DFT results

When rhombohedral GaO$_{3}$Sc (space group R3c) is calculated with PET-MAD-S 1.6 (machine-learned potential), the volume is 11 Å³/atom.